Relaxed structures from a DFT study of an In vacancy near the interface of HfO2 on In-terminated InAs(001)

They can include metastable forms and reference structures, such as a clean host or a free molecule. Learned potentials proposed many of the starting structures, and made any amorphous part.

A periodic cell (As40H2Hf42In47O95, net moment 1 μB), relaxed in r2SCAN:
226
Lattice="12.2171 0 0 0 12.2171 0 -0.5656 0.4822 28.2393" pbc="T T T"
O 0.869 0.68 0.024
In 11.985 2.699 0.24
In 5.902 3.29 0.242
In 8.57 6.904 0.42
In 9.287 11.887 0.465
In 2.857 0.106 0.734
In 2.654 6.634 0.862
As 10.611 8.025 1.595
As 1.264 4.522 1.678
As 7.394 4.898 1.735
As 7.343 10.777 1.793
As 10.331 1.607 1.881
As 4.578 1.659 1.931
As 4.498 8.083 1.918
As 1.337 10.695 2.091
In 2.907 3.196 3.308
In 9.006 9.276 3.304
In 11.981 0.133 3.387
In 8.979 3.415 3.384
In 5.881 6.332 3.359
In 6.007 0.123 3.465
In 2.865 9.237 3.665
As 10.749 4.986 4.54
As 1.134 7.532 4.643
As 1.333 1.702 4.846
As 7.495 1.76 4.882
As 4.334 4.798 4.861
As 7.49 7.783 4.877
As 10.46 10.821 4.905
As 4.45 10.87 4.997
In 11.959 3.342 6.239
In 9.112 6.181 6.258
In 2.741 6.35 6.35
In -0.108 9.199 6.274
In 2.843 0.197 6.418
In 8.983 0.181 6.422
In 5.895 3.265 6.373
In 5.994 9.303 6.46
As 7.461 4.803 7.846
As 10.565 1.725 7.851
As 4.357 1.752 7.918
As 1.284 4.769 7.91
As 4.381 7.774 7.889
As 10.512 7.775 7.864
As 1.351 10.783 7.86
As 7.5 10.847 7.984
In 9.006 3.257 9.33
In 5.872 0.169 9.4
In 5.914 6.284 9.435
In 2.886 9.301 9.449
In -0.182 12.32 9.359
In 2.821 3.275 9.45
In 12.012 6.317 9.473
In 9.031 9.247 9.478
As 7.463 1.729 10.801
As 1.281 1.673 10.893
As 4.319 4.842 10.989
As 10.419 4.805 10.955
As 1.337 7.836 11.043
As 7.425 7.777 11.024
As 10.659 10.714 10.966
As 4.429 10.812 10.965
In 8.943 12.259 12.184
In 5.993 3.313 12.316
In 11.928 3.196 12.38
In 2.83 12.358 12.374
In 2.801 6.336 12.644
In 8.925 6.273 12.608
In 5.971 9.351 12.603
In -0.014 9.364 12.764
As 4.504 1.673 13.668
As 10.223 1.69 13.727
As 7.744 10.79 13.946
As 1.247 4.589 14.016
As 7.34 4.693 14.134
As 10.582 7.657 14.169
As 4.301 7.96 14.176
As 1.514 11.069 14.24
In 6.014 12.351 15.116
In 3.095 3.163 15.239
In 11.813 0.434 15.315
In 8.524 2.721 15.501
In 11.524 5.54 15.516
In 5.597 6.103 15.498
In 9.434 9.4 15.763
In 3.233 9.729 15.947
O 11.071 10.799 16.042
O 10.072 4.137 16.13
O 3.915 4.912 16.064
O 5.154 10.816 16.224
O 6.687 1.699 16.442
O 2.727 1.709 16.614
O -0.145 2.006 16.785
H 8.166 9.325 16.929
O 9.424 1.696 17.187
O 1.565 9.259 17.309
O 10.875 8.362 17.559
O 11.783 5.372 17.69
O 5.611 6.344 17.652
O 8.423 6.542 17.655
Hf -0.263 10.125 17.739
Hf 10.705 3.227 17.831
O 4.126 9.057 17.812
Hf 1.452 1.7 18.027
Hf 3.861 5.299 18.073
Hf 5.677 10.37 18.18
Hf 5.837 1.822 18.274
O 4.694 3.369 18.301
O 0.781 11.946 18.287
O 2.272 3.922 18.55
Hf 10.229 6.721 18.499
O 7.525 11.403 18.527
O 4.901 12.293 18.493
O 10.112 10.893 18.612
O 2.286 6.545 18.696
Hf 9.077 0.497 18.802
Hf 7.071 6.811 19.003
O 6.902 8.889 19.008
Hf 2.573 8.68 19.084
O 0.104 3.092 19.206
O 9.741 4.599 19.151
O 7.551 2.035 19.268
Hf 0.758 5.163 19.443
O 10.024 2.127 19.646
O 2.595 1.298 19.68
O 0.455 9.616 19.675
Hf 8.631 9.964 19.728
O 2.891 10.598 19.75
O 9.018 7.782 19.862
O 11.748 6.869 19.969
O 4.354 5.123 20.05
O 7.226 5.078 20.079
Hf 3.465 3.227 20.235
O 4.329 7.918 20.184
O 5.328 10.462 20.244
Hf 8.46 3.508 20.325
O 5.043 1.905 20.424
Hf 1.213 11.501 20.407
Hf 4.23 12.135 20.459
O 11.722 12.527 20.574
O 8.994 11.854 20.742
O 2.13 4.916 20.991
Hf 11.528 2.379 21.109
O 1.829 7.862 21.114
O 10.215 9.539 21.238
Hf -0.069 8.416 21.27
O -0.303 4.545 21.393
Hf 3.452 6.516 21.416
O 6.87 7.31 21.472
Hf 5.604 8.911 21.5
O 7.665 9.773 21.698
O 1.224 2.529 21.82
O 2.638 12.172 21.826
O 5.796 12.355 21.902
O 9.714 3.237 21.993
O 6.966 3.294 22.031
O 8.872 5.857 22.044
Hf 8.869 7.962 22.017
Hf 10.559 11.515 22.087
O 0.391 10.453 22.169
O 3.723 2.929 22.278
Hf 6.895 5.311 22.336
O 4.99 5.622 22.515
Hf 5.502 1.971 22.597
O 11.178 1.17 22.713
O 10.851 7.45 22.654
Hf 10.551 5.098 22.817
O 4.205 8.068 22.775
Hf 1.407 4.473 22.887
Hf 2.313 1.461 23.218
O 5.575 10.109 23.235
Hf 7.141 11.414 23.162
O 2.722 5.887 23.321
O 9.024 12.261 23.407
O 0.075 5.639 23.838
Hf 9.821 1.947 23.983
O 8.593 8.06 23.974
O 10.827 10.62 24.048
O 4.078 1.059 24.086
O 6.691 1.069 24.089
O 11.086 3.513 24.134
O 1.014 0.419 24.336
O 1.867 3.162 24.322
O 6.851 5.347 24.348
Hf 4.518 6.142 24.434
Hf 0.714 10.584 24.366
Hf 4.25 9.252 24.556
O 9.821 5.744 24.687
O 0.38 8.583 24.712
O 2.731 10.575 24.702
Hf 10.585 7.829 24.814
O 8.376 3.031 24.887
O 5.753 7.813 25.049
O 7.748 10.542 24.962
O 3.187 7.643 25.29
O 4.135 4.529 25.418
O 10.627 0.949 25.526
Hf 11.578 4.811 25.724
Hf 7.462 8.585 25.719
Hf 9.601 11.2 25.664
Hf 8.244 4.878 25.893
Hf 6.998 1.825 25.956
O 9.688 9.132 26.042
O 5.033 10.439 26.044
Hf 3.906 12.252 25.984
Hf 1.344 7.371 26.132
O 1.371 5.339 26.185
Hf 0.343 1.017 26.27
Hf 2.538 3.669 26.297
O 11.524 6.819 26.264
O 0.216 11.12 26.311
O 2.426 1.453 26.485
O 0.255 3.12 26.581
O 8.076 6.764 26.615
O 8.219 0.49 26.652
O 5.278 1.241 26.687
O 6.897 3.643 26.971
O 10.02 4.33 26.964
H 2.795 6.701 27.516
O 6.879 8.91 27.645
O 10.075 11.16 27.687
O 0.988 8.488 27.758
O 3.47 11.481 27.837
O 3.375 4.058 27.993
In -0.346 10.108 28.188
In 5.144 10.106 28.215

A periodic cell (As40H2Hf42In47O95, net moment 1 μB), relaxed in r2SCAN:
226
Lattice="12.2171 0 0 0 12.2171 0 -0.5656 0.4822 28.2393" pbc="T T T"
O 0.854 0.686 0.012
In 11.977 2.697 0.23
In 5.9 3.289 0.243
In 8.568 6.902 0.417
In 9.285 11.887 0.461
In 2.846 0.111 0.715
In 2.65 6.616 0.846
As 10.612 8.02 1.592
As 1.244 4.526 1.684
As 7.397 4.898 1.735
As 7.344 10.776 1.79
As 10.332 1.608 1.878
As 4.572 1.657 1.919
As 4.519 8.046 1.886
As 1.316 10.697 2.066
In 2.898 3.183 3.291
In 8.987 9.258 3.292
In 11.99 0.143 3.38
In 9.004 3.434 3.367
In 5.893 6.327 3.369
In 6.03 0.152 3.453
In 2.958 9.338 3.554
As 10.77 4.997 4.556
As 1.336 1.699 4.847
As 4.353 4.758 4.849
As 7.518 1.785 4.875
As 7.49 7.778 4.888
As 10.418 10.85 4.875
As 1.388 7.804 5.004
As 4.489 10.902 5.012
In 11.957 3.321 6.228
In 9.101 6.168 6.248
In 2.848 0.204 6.411
In 8.967 0.2 6.423
In 5.91 3.244 6.375
In 11.943 9.325 6.394
In 2.848 6.187 6.471
In 6.001 9.304 6.458
As 4.363 1.743 7.927
As 10.566 1.721 7.859
As 7.464 4.791 7.855
As 10.471 7.746 7.904
As 4.403 7.782 7.92
As 1.369 10.799 7.886
As 1.255 4.719 7.955
As 7.499 10.851 7.99
In 9.005 3.249 9.329
In 5.873 0.164 9.405
In 5.933 6.271 9.446
In -0.187 12.332 9.372
In 2.825 3.246 9.47
In 12.017 6.319 9.493
In 2.885 9.289 9.465
In 9.01 9.251 9.496
As 7.466 1.722 10.807
As 1.281 1.663 10.92
As 4.323 4.833 10.994
As 10.418 4.798 10.961
As 7.422 7.772 11.046
As 10.661 10.71 10.969
As 4.43 10.807 10.973
As 1.339 7.832 11.06
In 8.952 12.258 12.178
In 5.995 3.306 12.316
In 11.923 3.196 12.387
In 2.832 12.346 12.382
In 2.805 6.324 12.646
In 8.931 6.267 12.614
In 5.963 9.34 12.61
In -0.016 9.36 12.77
As 4.503 1.671 13.671
As 10.221 1.684 13.733
As 7.737 10.797 13.939
As 1.246 4.586 14.023
As 7.34 4.689 14.137
As 10.579 7.659 14.177
As 4.296 7.953 14.183
As 1.514 11.065 14.248
In 6.01 12.351 15.118
In 3.092 3.158 15.239
In 11.815 0.43 15.315
In 8.523 2.721 15.5
In 11.524 5.541 15.517
In 5.597 6.096 15.496
In 9.41 9.424 15.732
In 3.23 9.726 15.947
O 11.064 10.795 16.04
O 10.073 4.135 16.13
O 3.914 4.908 16.064
O 5.155 10.811 16.223
O 6.686 1.697 16.444
O 2.728 1.703 16.615
O -0.145 2.003 16.784
H 8.183 9.316 16.939
O 9.423 1.695 17.186
O 1.563 9.254 17.309
O 10.884 8.354 17.57
O 11.783 5.369 17.691
O 5.61 6.34 17.651
O 8.422 6.536 17.656
Hf -0.271 10.113 17.734
Hf 10.705 3.223 17.829
O 4.125 9.054 17.812
Hf 1.451 1.694 18.026
Hf 3.859 5.297 18.071
Hf 5.676 10.367 18.179
Hf 5.835 1.819 18.273
O 4.692 3.366 18.302
O 0.781 11.943 18.287
O 2.271 3.92 18.549
Hf 10.228 6.717 18.5
O 7.525 11.4 18.525
O 4.9 12.29 18.491
O 10.113 10.893 18.612
O 2.285 6.543 18.697
Hf 9.076 0.495 18.8
Hf 7.069 6.808 19.001
O 6.9 8.885 19.007
Hf 2.571 8.678 19.082
O 0.103 3.088 19.206
O 9.741 4.594 19.152
O 7.549 2.032 19.267
Hf 0.758 5.16 19.442
O 10.023 2.123 19.646
O 2.594 1.294 19.679
O 0.455 9.614 19.674
Hf 8.631 9.961 19.724
O 2.892 10.594 19.749
O 9.017 7.779 19.862
O 4.352 5.121 20.048
O 11.747 6.863 19.973
O 7.225 5.075 20.079
Hf 3.465 3.226 20.232
O 4.329 7.915 20.184
O 5.328 10.46 20.244
Hf 8.459 3.505 20.323
O 5.043 1.902 20.423
Hf 1.212 11.498 20.399
Hf 4.229 12.132 20.457
O 11.72 12.524 20.574
O 8.991 11.851 20.742
O 2.13 4.912 20.991
Hf 11.527 2.376 21.107
O 1.829 7.86 21.114
O 10.214 9.537 21.236
Hf -0.07 8.414 21.267
O -0.304 4.541 21.392
Hf 3.451 6.514 21.414
O 6.87 7.308 21.472
Hf 5.604 8.908 21.497
O 7.664 9.77 21.697
O 1.224 2.527 21.818
O 2.637 12.169 21.823
O 5.795 12.353 21.9
O 9.712 3.235 21.993
O 6.966 3.291 22.03
O 8.871 5.855 22.043
Hf 8.867 7.96 22.014
Hf 10.558 11.513 22.083
O 0.39 10.451 22.167
O 3.722 2.926 22.277
Hf 6.895 5.309 22.333
O 4.989 5.617 22.511
Hf 5.502 1.97 22.594
O 11.177 1.168 22.712
O 10.849 7.448 22.653
Hf 10.55 5.097 22.813
O 4.207 8.064 22.775
Hf 1.407 4.47 22.886
Hf 2.313 1.459 23.211
O 5.574 10.108 23.232
Hf 7.14 11.412 23.157
O 2.722 5.884 23.32
O 9.023 12.259 23.407
O 0.075 5.638 23.835
Hf 9.815 1.949 23.975
O 8.593 8.06 23.973
O 10.826 10.618 24.045
O 4.076 1.056 24.086
O 6.69 1.068 24.087
O 11.082 3.513 24.132
O 1.017 0.418 24.334
O 1.865 3.158 24.321
O 6.846 5.35 24.346
Hf 4.523 6.139 24.43
Hf 0.714 10.584 24.357
Hf 4.251 9.25 24.553
O 9.82 5.744 24.685
O 0.38 8.583 24.706
O 2.729 10.57 24.7
Hf 10.584 7.829 24.81
O 8.372 3.032 24.885
O 5.754 7.814 25.049
O 7.747 10.541 24.96
O 3.191 7.639 25.289
O 4.136 4.524 25.41
O 10.622 0.951 25.52
Hf 11.577 4.812 25.719
Hf 7.463 8.585 25.716
Hf 9.599 11.202 25.657
Hf 8.242 4.878 25.891
Hf 6.995 1.825 25.953
O 9.691 9.133 26.04
O 5.034 10.441 26.04
Hf 3.903 12.251 25.98
Hf 1.345 7.37 26.12
O 1.371 5.339 26.177
Hf 0.337 1.019 26.26
Hf 2.538 3.67 26.293
O 11.524 6.82 26.26
O 0.212 11.121 26.304
O 2.424 1.452 26.493
O 0.254 3.124 26.577
O 8.077 6.764 26.614
O 8.216 0.492 26.65
O 5.276 1.238 26.685
O 6.894 3.644 26.97
O 10.017 4.329 26.961
H 2.796 6.692 27.506
O 6.88 8.911 27.643
O 0.991 8.485 27.75
O 10.072 11.16 27.682
O 3.467 11.477 27.834
O 3.377 4.074 27.986
In -0.354 10.097 28.165
In 5.15 10.116 28.207

A periodic cell (As40H2Hf42In47O95, charge +1), relaxed in r2SCAN:
226
Lattice="12.2171 0 0 0 12.2171 0 -0.5656 0.4822 28.2393" pbc="T T T"
In 11.882 2.725 0.236
In 5.909 3.289 0.271
In 9.249 11.822 0.441
In 8.59 7.17 0.546
In 2.778 0.084 0.725
In 3.136 5.808 0.677
As 7.49 4.864 1.698
As 7.243 10.777 1.724
As 4.579 7.74 1.752
As 10.361 1.486 1.882
As 4.5 1.653 1.885
As 1.153 4.531 1.885
As 1.315 10.602 2.092
In 8.802 8.963 2.924
In 8.899 3.24 3.242
As 11.982 6.139 3.247
In 2.914 8.977 3.34
In 5.927 0.079 3.411
In 2.861 3.081 3.38
In 5.972 6.192 3.393
In 11.952 12.202 3.418
As 10.331 10.523 4.649
As 10.662 4.645 4.761
As 1.278 7.405 4.801
As 4.397 10.655 4.848
As 1.35 1.506 4.862
As 7.499 1.632 4.86
As 4.396 4.635 4.854
As 7.52 7.697 4.873
In 11.952 9.126 6.228
In 9.065 6.165 6.337
In 8.979 12.164 6.291
In -0.105 3.067 6.393
In 5.922 3.108 6.386
In 2.874 6.052 6.45
In 5.973 9.217 6.398
In 2.886 12.192 6.372
As 10.514 1.513 7.811
As 7.47 4.672 7.849
As 1.326 10.616 7.796
As 4.352 1.589 7.885
As 4.395 7.681 7.875
As 10.528 7.675 7.911
As 7.485 10.731 7.946
As 1.297 4.635 7.996
In 9.017 3.117 9.314
In -0.176 12.176 9.33
In 5.93 6.193 9.426
In 2.876 9.186 9.431
In 5.89 12.285 9.389
In 2.862 3.115 9.476
In -0.191 6.227 9.529
In 9.012 9.171 9.485
As 7.464 1.631 10.804
As 1.268 1.549 10.879
As 10.412 4.696 10.945
As 4.42 10.72 10.937
As 4.331 4.751 10.976
As 7.42 7.696 11.026
As 10.655 10.627 10.968
As 1.345 7.762 11.064
In 8.961 12.186 12.194
In 6.005 3.24 12.31
In 11.943 3.111 12.369
In 2.844 12.275 12.366
In 8.936 6.203 12.604
In 2.821 6.261 12.645
In 5.968 9.288 12.597
In -0.011 9.303 12.781
As 4.495 1.624 13.663
As 10.22 1.643 13.731
As 7.734 10.736 13.948
As 1.246 4.529 14.003
As 7.335 4.647 14.126
As 10.571 7.62 14.174
As 4.294 7.922 14.177
As 1.512 11.032 14.246
In 6.029 12.334 15.114
In 3.113 3.145 15.235
In 11.827 0.432 15.331
In 8.537 2.711 15.503
In 11.54 5.517 15.509
In 5.607 6.08 15.491
In 9.443 9.385 15.776
In 3.239 9.722 15.952
O 11.073 10.798 16.045
O 10.075 4.136 16.131
O 3.916 4.903 16.065
O 5.155 10.816 16.231
O 6.689 1.693 16.441
O 2.743 1.717 16.635
O -0.142 2.024 16.795
H 8.186 9.344 16.958
O 9.429 1.713 17.201
O 1.566 9.279 17.323
O 5.616 6.354 17.645
O 10.874 8.386 17.563
O 11.784 5.388 17.69
O 8.424 6.564 17.654
Hf -0.261 10.145 17.748
Hf 10.707 3.248 17.843
O 4.125 9.078 17.826
Hf 1.456 1.728 18.035
Hf 3.863 5.322 18.068
Hf 5.677 10.393 18.189
Hf 5.84 1.844 18.27
O 4.699 3.394 18.311
O 0.785 11.973 18.293
Hf 10.23 6.741 18.498
O 7.527 11.427 18.535
O 4.901 12.319 18.502
O 2.276 3.946 18.558
O 10.118 10.929 18.627
O 2.289 6.569 18.698
Hf 9.073 0.527 18.817
Hf 7.07 6.832 19
O 6.896 8.909 19.023
Hf 2.571 8.709 19.097
O 0.104 3.127 19.224
O 9.74 4.628 19.159
O 7.547 2.072 19.275
Hf 0.766 5.198 19.446
O 2.582 1.324 19.701
O 10.018 2.161 19.665
O 0.46 9.651 19.684
Hf 8.635 9.988 19.727
O 2.896 10.625 19.776
O 9.019 7.804 19.862
O 11.755 6.902 19.964
O 7.222 5.112 20.094
O 4.355 5.156 20.054
Hf 3.476 3.265 20.235
O 4.331 7.944 20.191
Hf 8.457 3.547 20.336
O 5.336 10.497 20.254
O 5.043 1.937 20.434
Hf 1.22 11.55 20.402
Hf 4.237 12.166 20.47
O 11.725 0.359 20.582
O 8.982 11.883 20.757
O 2.129 4.947 21.003
Hf 11.524 2.422 21.124
O 1.832 7.888 21.121
O 10.219 9.568 21.241
Hf -0.068 8.445 21.268
O -0.309 4.593 21.421
Hf 3.46 6.545 21.423
O 6.874 7.335 21.49
Hf 5.612 8.938 21.498
O 7.67 9.8 21.701
O 2.647 12.224 21.846
O 1.213 2.583 21.862
O 5.804 12.397 21.912
O 9.712 3.276 22.019
Hf 8.872 7.987 22.012
O 6.974 3.338 22.056
O 8.874 5.881 22.057
Hf 10.556 11.559 22.083
O 0.393 10.508 22.158
O 3.73 2.976 22.288
Hf 6.9 5.354 22.369
O 4.99 5.649 22.546
Hf 5.513 2.014 22.603
O 10.852 7.467 22.649
O 11.164 1.212 22.723
Hf 10.548 5.134 22.848
O 4.222 8.092 22.781
Hf 1.397 4.524 22.903
Hf 7.151 11.444 23.15
Hf 2.34 1.524 23.209
O 5.575 10.151 23.219
O 2.718 5.927 23.332
O 9.021 12.303 23.424
O 0.075 5.683 23.876
Hf 9.797 2.006 23.981
O 8.596 8.082 23.97
O 10.822 10.668 24.034
O 4.096 1.126 24.108
O 6.707 1.121 24.099
O 11.088 3.554 24.178
O 1.032 0.507 24.317
Hf 0.727 10.651 24.311
O 1.875 3.241 24.381
O 6.872 5.42 24.389
Hf 4.498 6.23 24.445
Hf 4.242 9.325 24.543
O 9.811 5.786 24.726
O 0.365 8.659 24.667
O 2.727 10.649 24.664
Hf 10.59 7.884 24.799
O 8.389 3.096 24.945
O 7.747 10.568 24.951
O 5.741 7.874 25.069
O 3.164 7.729 25.248
O 10.615 1.014 25.529
O 4.132 4.621 25.488
Hf 9.599 11.238 25.638
Hf 7.479 8.607 25.723
Hf 11.577 4.882 25.758
Hf 8.228 4.962 25.944
Hf 7.007 1.867 25.963
O 9.682 9.173 26.025
O 5.003 10.53 26.026
Hf 3.902 12.338 25.991
Hf 1.31 7.503 26.149
Hf 0.344 1.135 26.207
O 0.223 11.251 26.227
Hf 2.539 3.765 26.312
O 1.362 5.413 26.279
O 11.513 6.887 26.264
O 2.447 1.583 26.519
O 8.22 0.515 26.652
O 5.278 1.309 26.724
O 0.255 3.206 26.666
O 8.096 6.837 26.741
O 6.872 3.688 26.984
O 10.026 4.384 27.023
H 2.854 7.031 27.362
O 0.942 8.666 27.638
O 6.867 9.029 27.605
O 10.077 11.124 27.685
O 3.399 11.498 27.809
O 3.35 4.389 28.101
In -0.213 10.31 28.06
O 0.267 1.122 28.212
In 5.066 10.105 28.165

A periodic cell (As40H2Hf42In47O95, charge +1), relaxed in r2SCAN:
226
Lattice="12.2171 0 0 0 12.2171 0 -0.5656 0.4822 28.2393" pbc="T T T"
In 5.914 3.292 0.227
In 11.719 3.137 0.309
In 8.613 7.181 0.523
In 9.306 11.873 0.463
In 2.651 6.813 0.823
In 2.88 12.162 0.859
As 7.463 4.886 1.673
As 1.158 4.812 1.802
As 7.301 10.855 1.763
As 10.479 1.536 1.874
As 4.561 1.629 1.892
As 4.652 8.028 1.863
As 1.338 10.543 2.256
In 8.827 8.989 2.922
In 2.897 3.182 3.198
In 8.898 3.251 3.199
In 5.916 6.192 3.365
In 5.968 0.131 3.482
In 12.026 12.258 3.504
In 3.063 9.168 3.59
As 0.59 5.339 4.177
As 10.306 10.613 4.66
As 1.362 1.685 4.841
As 4.315 4.714 4.847
As 10.507 4.69 4.838
As 7.459 7.75 4.841
As 7.514 1.72 4.897
As 1.288 7.62 4.91
As 4.473 10.83 5.051
In 11.891 9.265 6.305
In 8.962 12.228 6.323
In 2.838 0.156 6.424
In 12.01 3.11 6.438
In 5.886 3.208 6.368
In 8.98 6.279 6.387
In 2.861 6.194 6.513
In 6.017 9.259 6.478
As 1.33 10.713 7.824
As 10.496 1.519 7.881
As 4.364 1.693 7.926
As 7.44 4.726 7.878
As 4.433 7.739 7.947
As 10.511 7.733 7.943
As 1.281 4.683 7.992
As 7.51 10.787 8.003
In 8.998 3.163 9.329
In 2.873 9.249 9.45
In -0.179 12.213 9.396
In 5.879 12.338 9.407
In 2.843 3.191 9.498
In 5.931 6.227 9.49
In -0.19 6.259 9.536
In 9.019 9.213 9.537
As 7.454 1.676 10.822
As 1.271 1.603 10.902
As 10.402 4.737 10.951
As 4.317 4.794 11.014
As 10.655 10.659 11.018
As 4.419 10.769 10.956
As 7.424 7.736 11.064
As 1.337 7.808 11.066
In 8.944 12.223 12.208
In 5.993 3.273 12.33
In 11.928 3.149 12.379
In 2.837 12.315 12.38
In 8.935 6.229 12.623
In 5.958 9.323 12.616
In 2.803 6.304 12.658
In -0.007 9.328 12.807
As 4.497 1.644 13.673
As 10.213 1.672 13.735
As 1.245 4.555 14.007
As 7.729 10.762 13.962
As 7.324 4.679 14.138
As 10.58 7.629 14.177
As 4.29 7.941 14.185
As 1.517 11.054 14.251
In 6.014 12.341 15.126
In 3.105 3.156 15.234
In 11.815 0.428 15.317
In 8.518 2.733 15.495
In 11.538 5.526 15.51
In 5.591 6.095 15.509
In 9.433 9.38 15.771
In 3.23 9.721 15.951
O 11.078 10.776 16.008
O 10.072 4.143 16.121
O 3.91 4.903 16.073
O 5.135 10.82 16.234
O 6.669 1.7 16.445
O 2.736 1.716 16.621
O -0.15 2.008 16.784
H 8.171 9.308 16.941
O 9.414 1.719 17.171
O 1.565 9.252 17.302
O 8.408 6.543 17.644
O 10.867 8.363 17.551
O 11.779 5.372 17.684
O 5.603 6.341 17.66
Hf -0.263 10.123 17.718
Hf 10.7 3.237 17.826
O 4.121 9.055 17.819
Hf 1.451 1.713 18.021
Hf 3.858 5.294 18.084
Hf 5.66 10.38 18.189
Hf 5.82 1.826 18.272
O 4.679 3.37 18.32
O 0.787 11.949 18.259
Hf 10.216 6.718 18.483
O 7.512 11.408 18.483
O 4.888 12.303 18.516
O 2.264 3.922 18.564
O 10.104 10.904 18.562
O 2.283 6.547 18.7
Hf 9.058 0.505 18.767
Hf 7.067 6.822 19.002
O 6.891 8.896 19
O 9.727 4.606 19.148
Hf 2.566 8.687 19.087
O 0.093 3.109 19.205
O 7.532 2.043 19.267
Hf 0.754 5.179 19.441
O 10.01 2.134 19.641
O 2.569 1.282 19.685
O 0.462 9.63 19.651
Hf 8.631 9.968 19.689
O 2.9 10.599 19.77
O 9.004 7.772 19.85
O 11.74 6.876 19.951
O 4.338 5.122 20.069
O 7.216 5.087 20.091
O 4.324 7.932 20.201
Hf 3.434 3.236 20.261
Hf 8.452 3.51 20.32
O 5.34 10.48 20.261
Hf 1.219 11.534 20.368
O 5.015 1.921 20.455
Hf 4.232 12.143 20.484
O 11.722 12.558 20.542
O 8.983 11.85 20.673
O 2.115 4.943 21.001
Hf 11.53 2.391 21.097
O 1.818 7.874 21.111
Hf -0.085 8.428 21.235
O 10.213 9.548 21.177
O -0.311 4.562 21.408
Hf 3.443 6.534 21.424
O 6.868 7.325 21.465
Hf 5.606 8.928 21.512
O 7.671 9.788 21.699
O 1.247 2.562 21.796
O 2.626 12.196 21.84
O 5.794 12.379 21.933
O 9.712 3.247 21.995
O 6.972 3.312 22.049
Hf 8.866 7.988 22.002
Hf 10.527 11.541 22.028
O 8.864 5.872 22.055
O 0.381 10.478 22.116
O 3.715 2.968 22.318
Hf 6.889 5.335 22.316
O 4.987 5.646 22.524
Hf 5.501 1.997 22.612
O 10.843 7.461 22.629
O 11.205 1.185 22.707
Hf 10.54 5.115 22.82
O 4.206 8.077 22.801
Hf 1.396 4.502 22.897
Hf 2.307 1.496 23.207
O 5.573 10.124 23.237
Hf 7.147 11.434 23.197
O 2.714 5.906 23.337
O 8.994 12.347 23.269
O 0.059 5.665 23.85
Hf 9.782 1.972 23.926
O 10.738 10.576 23.919
O 8.59 8.062 23.966
O 4.077 1.081 24.083
O 6.702 1.109 24.124
O 11.077 3.531 24.153
Hf 0.672 10.583 24.243
O 1.042 0.424 24.339
O 1.767 3.175 24.362
O 6.846 5.42 24.358
Hf 4.53 6.205 24.432
Hf 4.233 9.301 24.562
O 9.815 5.768 24.705
O 0.378 8.587 24.66
O 2.656 10.541 24.71
Hf 10.588 7.848 24.791
O 8.414 3.088 24.94
O 7.826 10.585 24.957
O 5.75 7.871 25.078
O 3.189 7.664 25.313
O 4.157 4.566 25.411
O 10.605 0.995 25.479
Hf 11.587 4.823 25.716
Hf 7.495 8.638 25.701
Hf 9.745 11.197 25.708
Hf 8.19 4.986 25.892
Hf 7.055 1.853 25.977
O 9.699 9.119 26.042
O 5.03 10.553 25.986
Hf 3.914 12.368 25.982
Hf 1.326 7.422 26.111
O -0.133 11.107 26.05
Hf 0.35 1.12 26.18
O 1.352 5.343 26.191
Hf 2.593 3.73 26.302
O 11.537 6.836 26.251
O 2.443 1.571 26.431
O 8.269 0.503 26.676
O 5.3 1.312 26.716
O 8.071 6.843 26.723
O 0.14 3.113 26.812
O 6.905 3.686 26.969
O 9.994 4.496 27.02
H 2.708 6.693 27.524
O 6.9 9.062 27.604
O 0.999 8.645 27.695
O 10.088 11.083 27.779
O 3.446 11.478 27.804
O 0.479 0.493 28.026
O 3.396 4.128 28.016
In 5.179 10.218 28.142
In -0.097 10.503 28.084
